Computed values

- Ga dangling bond back-bonded to three As atoms near the Al$_{2}$O$_{3}$/In$_{0.5}$Ga$_{0.5}$As(110) interface, 1.2 Å into the In0.5Ga0.5As from interface 1, the upper (110) face of In0.5Ga0.5As against Al2O3, total charge 0, reaction: Ga-H + H2O → Ga-OH + H2: RPBE (remark: one path at one site in one model; not checked against measurements) IS energy vs. isolated neutral passivated site + H$_{2}$O(g) 0.21 eV, E$_{TS}$ − [E(neutral passivated site) + E(H$_{2}$O, gas)] 0.98 eV
- near-interface Si dangling bond backed by three O, SiO$_{2}$ on Si$_{0.75}$Ge$_{0.25}$(110) strained to Si, 4.3 Å into the amorphous SiO2 from interface 2, total charge 0, reaction: Si-H + H2O → Si-OH + H2: HSE (remark: one path at one site in one model; may include a change elsewhere in the stack; not checked against measurements) IS energy vs. isolated neutral passivated site + H$_{2}$O(g) 0.57 eV, E$_{TS}$ − [E(neutral passivated site) + E(H$_{2}$O, gas)] 1.46 eV, final-state energy minus the summed energies of the separate neutral passivated site and gas-phase H$_{2}$O molecule -0.63 eV